Calculated properties

With DFT (r2SCAN), we obtain for Sc4Co3Al16 (space group P4/mmm) a scandium 3d density of states at the Fermi energy per eV per scandium atom of 0.38, a cobalt 3d density of states at the Fermi energy per eV per cobalt atom of 0.42 and an aluminum 3p density of states at the Fermi energy per eV per aluminum atom of 0.14.

With DFT (r2SCAN), we obtain for La₄Ir₄Ge₃ (space group C2/c) a lanthanum 5d density of states at the Fermi energy per eV per lanthanum atom of 0.32, a lanthanum 4f density of states at the Fermi energy per eV per lanthanum atom of 0.049, an iridium 5d density of states at the Fermi energy per eV per iridium atom of 0.21, a germanium 4s density of states at the Fermi energy per eV per germanium atom of 0.018 and a germanium 4p density of states at the Fermi energy per eV per germanium atom of 0.20.

Calculations on VW₂Mn₅B₂ (space group P4/mbm) with DFT (r2SCAN) yield a vanadium 3d density of states at the Fermi energy per eV per vanadium atom of 0.25, a tungsten 5d density of states at the Fermi energy per eV per tungsten atom of 0.31, a manganese 3d density of states at the Fermi energy per eV per manganese atom of 0.73 and a boron 2p density of states at the Fermi energy per eV per boron atom of 0.026.

Calculations on Ca₂Pt₃AgAl₄ (space group P-4m2) with DFT (r2SCAN) yield a calcium 3d density of states at the Fermi energy per eV per calcium atom of 0.51, a platinum 5d density of states at the Fermi energy per eV per platinum atom of 0.28, a silver 4d density of states at the Fermi energy per eV per silver atom of 0.075 and an aluminum 3p density of states at the Fermi energy per eV per aluminum atom of 0.60.

Calculations on CaFeZr2N4 (space group Cmcm) with DFT (r2SCAN) yield a calcium 3d density of states at the Fermi energy per eV per calcium atom of 0.064, an iron 3d density of states at the Fermi energy per eV per iron atom of 0.83, a zirconium 4d density of states at the Fermi energy per eV per zirconium atom of 0.40 and a nitrogen 2p density of states at the Fermi energy per eV per nitrogen atom of 0.11.

With r2SCAN+rVV10, we obtain for Co₂PdTa₄Se₁₂ (space group C2/m) a cobalt 3d density of states at the Fermi energy per eV per cobalt atom of 0.049, a palladium 4d density of states at the Fermi energy per eV per palladium atom of 0.015, a tantalum 5d density of states at the Fermi energy per eV per tantalum atom of 0.13 and a selenium 4p density of states at the Fermi energy per eV per selenium atom of 0.030.

With DFT (r2SCAN), we obtain for Zr3Ru4Al (space group R-3m) a zirconium 4d density of states at the Fermi energy per eV per zirconium atom of 0.27, a ruthenium 4d density of states at the Fermi energy per eV per ruthenium atom of 0.29 and an aluminum 3p density of states at the Fermi energy per eV per aluminum atom of 0.27.

Calculations on Ba₂MgAg₂ (space group P4/mbm) with DFT (r2SCAN) yield a barium 5d density of states at the Fermi energy per eV per barium atom of 1.12 and a silver 4d density of states at the Fermi energy per eV per silver atom of 0.026.